compound, space group, case, method, remark, ordinary Hall coefficient for B ∥ a and ω_cτ ≪ 1 at 295 K (R_H < 0 for electrons) [×10⁻¹⁰ m³/C], "295 K ordinary Hall coeff. (low field, B along b, − for electrons, + for holes) [×10⁻¹⁰ m³/C]", low-field ordinary Hall coefficient R_H at 295 K for B ∥ c [×10⁻¹⁰ m³/C], "ordinary ⟨R_H⟩ (295 K, B → 0, orientation average) [×10⁻¹⁰ m³/C]"
orthorhombic Rh5Sr2B4, No. 69, "r2SCAN structure, axes a < b < c", r²SCAN+SOC + Boltzmann transport with a constant mean free path, the same calculation in r2SCAN missed its lab check, 2.03, 6.30, 5.15, 4.49